DFT results

Q: What does GAM give for GaBiO (R-3m, #166) (using the FeBiO cell parameters)?
A: The DOS within ~0.2 eV of EF is 0.323 states/eV per atom.